Computed values

Crystal & Symmetry & Functional & Result \\
\hline
Hf3Zr2Pt2 & C2/m & r²SCAN & interband imaginary permittivity ε″ at 0.5 eV 82; interband imaginary permittivity ε″ at 0.75 eV 46; interband imaginary permittivity ε″ at 1 eV 38; interband imaginary permittivity ε″ at 1.25 eV 31; interband imaginary permittivity ε″ at 1.5 eV 26; interband imaginary permittivity ε″ at 2 eV 22 \\
La2AgAl6Si4 & R-3m & r²SCAN & reflectivity for light of wavelength 450 nm 49 %; reflectivity for light of wavelength 550 nm 48 %; reflectivity for light of wavelength 633 nm 49 %; reflectivity for light of wavelength 650 nm 50 % \\
CaPd3Rh4O12 & Im-3 & r²SCAN & L* 65; a* value 0.00; CIE b* -9; C*ab 9 \\
Rb2CdP2O6 & R-3m & r²SCAN & average electron effective mass 0.49 mₑ \\
tetragonal SrHfO3 & - & r²SCAN & electron DOS effective mass 1.4 mₑ; effective density of states for electrons at T = 300 K 4e+19 per cm³; ΔE to next CB 0.00 eV; hole effective mass mp* 2.4 mₑ; hole density-of-states effective mass 8.9 mₑ; Nv at 300 K 6.6e+20 per cm³ \\
ScHfNiSi2 & C2/m & r²SCAN & NN Ni–Si separation 2.26 Å; NN Sc–Si separation 2.69 Å; NN Hf–Si separation 2.75 Å \\
MgPdP & P-62m & r²SCAN & abs. cross section per particle volume (small sphere in water, 400–700 nm) 13 μm²/μm³; abs. cross section per particle volume (small sphere in water, 700–1350 nm) 15 μm²/μm³ \\
FrPt(SO4)2 & P-1 & HSE06 & calculated bandgap 1.74 eV \\
ScRh3B4 & P63/m & r²SCAN & ⟨ε2^inter⟩ (800–2500 nm) 15 \\
NbRh2 & Pnma & r²SCAN & Nb-4d N(EF) per eV per Nb atom 0.69; Rh-4d N(EF) per eV per Rh atom 0.55 \\
CaMg2SbN & P4/mmm & r²SCAN & stiffness coefficient c11 142 GPa; stiffness coefficient c12 64.1 GPa; stiffness coefficient c13 28.3 GPa; stiffness coefficient c33 155 GPa; stiffness coefficient c44 59.7 GPa; stiffness coefficient c66 95.9 GPa \\
TlPd2Se3 & P-3m1 & r²SCAN & normalized first moment of the occupied Se 4p projected density of states about the VBM -3.12 eV \\
Ba3Al2Sb4 & Pnma & r²SCAN+rVV10 & NN Al–Sb separation 2.68 Å; NN Ba–Sb separation 3.41 Å \\
URuAl & P-62m & r²SCAN & density of states at the Fermi energy 1.03 per eV per atom \\
NiPt2 & Immm & r²SCAN & unscreened Drude plasma energy 6.58 eV; lowest unscreened intraband plasma energy over electric-field directions 6.12 eV; LSPR quality factor −ε′/ε″ (λ = 633 nm) 0.70; solar absorptance of an opaque sample 26 %; luminous transmittance T_lum for a 10 nm thin film 19 %; width of the hyperbolic frequency range 0.00 eV \\
Pd2PtSb & F-43m & r²SCAN & average QTAIM charge of Pd -0.11 e; average QTAIM charge of Pt -0.52 e; average QTAIM charge of Sb 0.75 e \\
C11H12O2 & P-1 & r²SCAN+rVV10 & average electron effective mass 3.90 mₑ \\
Cs2TlCaCl5 & P4/mmm & r²SCAN+rVV10 & ΔHf -2.23 eV atom⁻¹ \\
Ti5Pd & P4/mmm & r²SCAN & volume per atom 16.7 Å3/atom \\
LaTiIr2Al & I-4m2 & r²SCAN & maximum ρλ over the transport axes 24.3 ×10⁻¹⁶ Ω m² \\
TaNb2Mn3 & P4/mmm & r²SCAN & volume per atom 14.2 Å3/atom \\
CsH2Te & Cmcm & r²SCAN+rVV10 & average QTAIM charge of Cs 0.78 e; average QTAIM charge of H -0.02 e; average QTAIM charge of Te -0.73 e \\
Ca2Pd3Ga2 & C2/m & r²SCAN & Ca-3d N(EF) per eV per Ca atom 0.29; Pd-4d N(EF) per eV per Pd atom 0.17; Ga-4s N(EF) per eV per Ga atom 0.055; Ga-4p N(EF) per eV per Ga atom 0.60 \\
Hf4ZrMnSb2 & I4/mcm & r²SCAN & modulus of the zirconium nuclear quadrupole coupling e²Qq/h 26.2 MHz; frequency of the uppermost Zr NQR line 7.87 MHz; Vzz at the Mn nucleus -0.11 ×10²¹ V/m²; EFG asymmetry parameter η at the Mn site 0.00; modulus of the manganese nuclear quadrupole coupling e²Qq/h 0.888 MHz; frequency of the uppermost Mn NQR line 0.266 MHz \\